Calculated properties

amorphous Al₂O₃ with 7.2 OH/nm², reaction C6H5FN* + H* → FC6H4NH2 at a full inhibitor layer of FC6H4NH2 (bound by FC6H4NH2 + OH* → C6H5NF* + H2O; 3.6 per nm²), A = 1.11 nm² per cell; transition-state theory on ωB97M-V//r2SCAN+rVV10 (remark: r2SCAN+rVV10 missed its lab check on layers' densities and losses; one patch of a glass that a learned potential made; the loss may only thin the layer; the slab has a lower form); log10 of the net rate per site in s⁻¹, ignoring competing reactions (150 °C): 2.8; log10 of the net rate per site in s⁻¹, ignoring competing reactions (250 °C): 5.3; log10 of the net rate per site in s⁻¹, ignoring competing reactions (350 °C): 6.6; log10 of the net rate per site in s⁻¹, ignoring competing reactions (450 °C): 7.4
amorphous SiO₂ with 4.1 OH/nm², reaction Mo(CO)6 → Mo(CO)5* + CO at a full inhibitor layer of pivalic acid (bound by tBuCOOH + OH* → C5H9O2* + H2O; 2.8 per nm²), less one molecule per cell,, 1.45 nm² supercell, gas pressure 10 Pa; transition-state theory on optB88-vdW//r2SCAN+rVV10 (remark: not checked against measurements; one patch of a glass that a learned potential made; the slab has a lower form; with estimated vibrations); log10 of the net rate per site in s⁻¹, ignoring competing reactions (150 °C): -6.0; log10 of the net rate per site in s⁻¹, ignoring competing reactions (250 °C): -4.8; log10 of the net rate per site in s⁻¹, ignoring competing reactions (350 °C): -4.0
clean Cu(111), reaction HfI4 → HfI3* + I* at a full inhibitor layer of butanethiol (bound by BuSH → C4H9S* + ½ H2; 6.1 per nm²), 1.48 nm² supercell, gas pressure 10 Pa; transition-state theory on rev-vdW-DF2//r2SCAN+rVV10 (remark: not checked against measurements; a higher saddle may lie on the way; a product has no bond to the surface, and might desorb; an inhibitor lifts off the surface, over an unknown barrier; an unconfirmed saddle; includes a rearrangement of the surface; the inhibitors move aside, over an unknown barrier; with estimated vibrations); log10 of the net rate per site in s⁻¹, ignoring competing reactions (150 °C): -22.3; log10 of the net rate per site in s⁻¹, ignoring competing reactions (250 °C): -18.3; log10 of the net rate per site in s⁻¹, ignoring competing reactions (350 °C): -15.6
bare TiN(100), reaction RuCp2 → C10H9Ru* + H* (by C-H scission, on the surface's metal atoms; RuCp2 = bis(cyclopentadienyl)ruthenium) at a full inhibitor layer of 3-hexyne (bound by hexyne → C6H9* + ½ H2; 2.8 per nm²), less one molecule per cell,, 1.78 nm² cell, gas at 10 Pa; transition-state theory on optB88-vdW//r2SCAN+rVV10 (remark: not checked against measurements; assumes that the H is carried off; with estimated vibrations); log10 of the net rate per site in s⁻¹, ignoring competing reactions (150 °C): -7.0; log10 of the net rate per site in s⁻¹, ignoring competing reactions (250 °C): -5.5; log10 of the net rate per site in s⁻¹, ignoring competing reactions (350 °C): -4.6
H-terminated Si(100)-(2×1), one H per surface dimer atom, reaction Mo(C6H6)2 → Mo(C6H6)* + C6H6, 1.18 nm² supercell, gas pressure 10 Pa; transition-state theory on rev-vdW-DF2//r2SCAN+rVV10 (remark: this method missed its lab check on sticking probabilities; a lower path may exist; a structure isn't fully relaxed; other bonds change too; the saddle covers only part of the step); log10 of the net rate per site in s⁻¹, ignoring competing reactions (150 °C): -11.7; log10 of the net rate per site in s⁻¹, ignoring competing reactions (250 °C): -9.3; log10 of the net rate per site in s⁻¹, ignoring competing reactions (350 °C): -7.7; log10 of the net rate per site in s⁻¹, ignoring competing reactions (450 °C): -6.5
amorphous HfO₂ with 6.7 OH/nm², reaction Hf(NEtMe)4 → HfC12H32N4(H)* (in which the surface's O-H bond parts, with what it took from the surface in brackets; Hf(NEtMe)4 = tetrakis(ethylmethylamido)hafnium) at a full inhibitor layer of butanethiol (bound by BuSH + OH* → C4H9S* + H2O; 3.3 per nm²), 1.19 nm² supercell, gas pressure 10 Pa; transition-state theory on optB88-vdW//r2SCAN+rVV10 (remark: not checked against measurements; from a constrained structure, not a true saddle; one patch of a glass that a learned potential made; the product can fall back, so it assumes a further step that takes 1 s; the top may be a constrained point on the way into the layer; with estimated vibrations); log10 of the net rate per site in s⁻¹, ignoring competing reactions (150 °C): -1.2; log10 of the net rate per site in s⁻¹, ignoring competing reactions (250 °C): -4.1; log10 of the net rate per site in s⁻¹, ignoring competing reactions (350 °C): -6.7
clean W(110), reaction Hf(NEtMe)4 → Hf(NEtMe)3* + NEtMe* (Hf(NEtMe)4 = tetrakis(ethylmethylamido)hafnium) at a full inhibitor layer of acetic acid (bound by AcOH → C2H3O2* + ½ H2; 7.4 per nm²), less one molecule per cell,, 1.48 nm² supercell, gas pressure 10 Pa; transition-state theory on rev-vdW-DF2//r2SCAN+rVV10 (remark: not checked against measurements; from a constrained structure, not a true saddle; the final products' energy is unknown; the inhibitors move aside, over an unknown barrier; with estimated vibrations); log10 of the net rate per site in s⁻¹, ignoring competing reactions (150 °C): -63.7; log10 of the net rate per site in s⁻¹, ignoring competing reactions (250 °C): -52.9; log10 of the net rate per site in s⁻¹, ignoring competing reactions (350 °C): -45.5
clean Ru(0001), reaction [C5H14NSi]* + Ta(NMe2)5 → NMe2* + [C5H14NSi]Ta(NMe2)4* (Ta(NMe2)5 = pentakis(dimethylamido)tantalum) at a full inhibitor layer of (dimethylamino)trimethylsilane (bound by SiMe3(NMe2) → SiC5H14N* + ½ H2; 1.9 per nm²), 1.57 nm² supercell, gas pressure 10 Pa; transition-state theory on rev-vdW-DF2//r2SCAN+rVV10 (remark: not checked against measurements; from a constrained structure, not a true saddle; the final products' energy is unknown; with estimated vibrations); log10 of the net rate per site in s⁻¹, ignoring competing reactions (150 °C): -40.4; log10 of the net rate per site in s⁻¹, ignoring competing reactions (250 °C): -34.0; log10 of the net rate per site in s⁻¹, ignoring competing reactions (350 °C): -29.6